DFT results

PBE+D3(BJ) predicts that a neutral S vacancy (site 2 of 3) in WMo3S6Se2 (space group P-6m2) (36-atom cell) has a mean outward shift of the defect site's first shell of neighbours of 0.000 Å and a largest shift of a host atom of 0.074 Å.
DFT (PBE) gives the neutral V_{In} defect in ordered In0.5Ga0.5P0.5As0.5 (space group P3m1) (36-atom cell) a mean outward shift of the defect site's first shell of neighbours of -0.226 Å and a largest shift of a host atom of 0.263 Å.
DFT (PBE) predicts that the neutral V_{Ag} defect in BiAgK2 (space group Cmcm) (32-atom cell) has a mean outward shift of the defect site's first shell of neighbours of 0.023 Å and a largest shift of a host atom of 0.171 Å.
DFT (PBEsol) predicts that the neutral V_{Cs} defect in ordered Cs0.5K0.5HF2 (space group I422) (under -1.5% of biaxial strain in the (001) plane, 32-atom cell) has a mean outward shift of the defect site's first shell of neighbours of 0.029 Å and a largest shift of a host atom of 0.951 Å.
DFT (PBE) gives the neutral V_{O} defect (site 1 of 5) in ordered W0.75Mo0.25O3 (space group Pmm2) (32-atom cell) a mean outward shift of the defect site's first shell of neighbours of 0.433 Å and a largest shift of a host atom of 0.433 Å.
DFT (PBEsol) predicts that the neutral V_{Ga} defect in GaYSc2N4 (space group Pmmm) (32-atom cell) has a mean outward shift of the defect site's first shell of neighbours of 0.134 Å and a largest shift of a host atom of 0.191 Å.
DFT (PBEsol) gives the neutral V_{S} defect in B1 PbS (32-atom cell) a mean outward shift of the defect site's first shell of neighbours of -0.064 Å and a largest shift of a host atom of 0.064 Å.
DFT (PBE) gives the neutral V_{N} defect (next to 3 Al and 1 In) in ordered In0.5Al0.5N (space group P3m1) (under +1.5% of biaxial strain in the (0001) plane (on the ordered crystal's own axes), 36-atom cell) a mean outward shift of the defect site's first shell of neighbours of 0.117 Å and a largest shift of a host atom of 0.362 Å.
DFT (r2SCAN) gives the neutral V_{Cd} defect in zincblende CdO (32-atom cell) a mean outward shift of the defect site's first shell of neighbours of 0.232 Å and a largest shift of a host atom of 0.232 Å.
DFT (PBE) gives the neutral V_{O} defect (next to 1 Mn and 2 Si) in MnSiO4 (space group Cmmm) (36-atom cell) a mean outward shift of the defect site's first shell of neighbours of 0.186 Å and a largest shift of a host atom of 0.360 Å.
DFT (r2SCAN) gives the neutral V_{Sc} defect (site 2 of 3) in Ga2InSc3N6 (space group Cm) (24-atom cell) a mean outward shift of the defect site's first shell of neighbours of 0.127 Å and a largest shift of a host atom of 0.212 Å.
DFT (LDA) predicts that neutral antisite aluminum on the bismuth sublattice in Al2SbBi (space group P-4m2, tetragonal) (32-atom simulation cell) has a mean outward shift of the defect site's first shell of neighbours of -0.152 Å and a largest shift of a host atom of 0.163 Å.
PBE+D3(BJ) predicts that the neutral V_{Ga} defect (site 4 of 7) in ordered In0.125Ga0.875Se (space group P1) (32-atom cell) has a mean outward shift of the defect site's first shell of neighbours of -0.286 Å and a largest shift of a host atom of 1.303 Å.
DFT (PBE) predicts that the neutral As_{Al} defect (site 2 of 4) in Al4BAs5 (space group R3m) (40-atom cell) has a mean outward shift of the defect site's first shell of neighbours of 0.128 Å and a largest shift of a host atom of 0.152 Å.
rev-vdW-DF2 predicts that the neutral V_{Sn} defect in PbSnSeTe (space group P4/nmm) (32-atom cell) has a mean outward shift of the defect site's first shell of neighbours of -0.026 Å and a largest shift of a host atom of 0.124 Å.
DFT (PBE) gives the neutral V_{Mo} defect in AlCrMo (space group I4mm) (27-atom cell) (remark: doubtful) a mean outward shift of the defect site's first shell of neighbours of -0.031 Å and a largest shift of a host atom of 0.147 Å.
PBE+D3(BJ) predicts that the neutral V_{S} defect in ordered MoS0.5SeTe0.5 (space group P2_1/m) (24-atom cell) has a mean outward shift of the defect site's first shell of neighbours of -0.042 Å and a largest shift of a host atom of 0.098 Å.
DFT (PBEsol) predicts that the neutral V_{Li} defect (11-fold site) in BiLi3 (space group P6_3/mmc) (24-atom cell) has a mean outward shift of the defect site's first shell of neighbours of -0.087 Å and a largest shift of a host atom of 0.366 Å.
DFT (PBEsol) predicts that the neutral V_{Y} defect (site 1 of 2) in ordered YSc0.5In0.5N2 (space group R3m) (32-atom cell) has a mean outward shift of the defect site's first shell of neighbours of 0.145 Å and a largest shift of a host atom of 0.171 Å.
DFT (PBE) predicts that the neutral W_{Nb} defect in CrW2NbP2 (space group P4mm) (24-atom cell) has a mean outward shift of the defect site's first shell of neighbours of -0.011 Å and a largest shift of a host atom of 0.032 Å.
DFT (r2SCAN) gives the neutral Hf_{Si} defect (6-fold site) in Hf3Si3P8 (space group C2) (28-atom cell) a mean outward shift of the defect site's first shell of neighbours of 0.118 Å and a largest shift of a host atom of 0.163 Å.
DFT (PBEsol) predicts that a neutral Al vacancy in Pt3In5Al (space group P3m1) (36-atom cell) has a mean outward shift of the defect site's first shell of neighbours of 0.209 Å and a largest shift of a host atom of 0.305 Å.
DFT (PBE) gives the neutral V_{Mg} defect (site 2 of 3) in CdMg5O6 (space group C2/m) (36-atom cell) a mean outward shift of the defect site's first shell of neighbours of 0.168 Å and a largest shift of a host atom of 0.245 Å.
DFT (PBE) gives the neutral Ga_{Al} defect (site 5 of 5) in ordered Ga0.375Al0.625As (space group P3m1) (48-atom cell) a mean outward shift of the defect site's first shell of neighbours of 0.008 Å and a largest shift of a host atom of 0.014 Å.
DFT (PBE) gives a neutral As vacancy in GaAs (space group P-3m1) (36-atom cell) a mean outward shift of the defect site's first shell of neighbours of 0.308 Å and a largest shift of a host atom of 0.321 Å.
DFT (r2SCAN) gives the neutral Y_{Sc} defect (site 2 of 3) in Sc5YN6 (space group P2/m) (24-atom cell) a mean outward shift of the defect site's first shell of neighbours of 0.058 Å and a largest shift of a host atom of 0.060 Å.
DFT (PBEsol) predicts that a neutral N vacancy in Ti2Mo2CN (space group I-4m2) (30-atom cell) has a mean outward shift of the defect site's first shell of neighbours of -0.015 Å and a largest shift of a host atom of 0.053 Å.
DFT (PBEsol) gives the neutral V_{In} defect (next to 3 As and 1 Sb) in In3AsSb2 (space group P3m1) (24-atom cell) a mean outward shift of the defect site's first shell of neighbours of -0.308 Å and a largest shift of a host atom of 0.637 Å.
DFT (PBEsol) gives the neutral V_{Si} defect (site 3 of 4) in CGeSi14 (space group P-4m2) (32-atom cell) a mean outward shift of the defect site's first shell of neighbours of -0.359 Å and a largest shift of a host atom of 0.586 Å.
DFT (PBE) gives a neutral Sc vacancy (site 3 of 3) in Sc3InAlN5 (space group Imm2) (30-atom cell) a mean outward shift of the defect site's first shell of neighbours of 0.135 Å and a largest shift of a host atom of 0.319 Å.
DFT (PBEsol) predicts that the neutral Al_{Ga} defect (site 1 of 3) in ordered Ga0.75Al0.25N (space group Pm) (32-atom cell) has a mean outward shift of the defect site's first shell of neighbours of -0.046 Å and a largest shift of a host atom of 0.051 Å.
DFT (PBEsol) gives a neutral Al vacancy in InAlAsSb (space group R3m) (28-atom cell) a mean outward shift of the defect site's first shell of neighbours of -0.182 Å and a largest shift of a host atom of 0.474 Å.